| Crystal | System | Functional | Remark | Result |
|---|---|---|---|---|
| non-crystalline As2Se3 | reaction As-As + HCl → As-Cl + H-As of one molecule with one As-As bond, one 2.55 Å As–As bond picked for a low transition state, attacked As bonded to 2 Se and 1 As, leaving As bonded to 1 Se and 2 As at 85° and 101° to the bond | r²SCAN+rVV10 | this method missed its lab check on reaction energies; a learned potential made the glass | reaction energy relative to the gas-phase molecule and the pristine glass (negative = exothermic) 0.03 eV |
| the reaction Al(acac)(CH3)* → Al(CH3)* + acac* on Al/Ru-terminated RuAl(110) | acac: acetylacetonate | optB88-vdW//rev-vdW-DF2 | this method puts whole depositions too far uphill | reaction energy with each species adsorbed separately 0.57 eV |
| Ge(111), with one H on each top Ge atom | etch step (*Ge)GeH2(OH) → *GeH + GeH(OH)(g) (GeH(OH) leaving), 1.25 nm² cell | RPBE//r²SCAN+rVV10 | r2SCAN+rVV10 missed its lab check on desorption | energy of reaction to form the isolated products 0.95 eV |
| CH3OH(ads) → CH2OH(ads) + H(ads) on Al-terminated NiAl(100) | - | r²SCAN+rVV10//rev-vdW-DF2 | not checked against measurements | reaction energy with each species adsorbed separately -0.72 eV |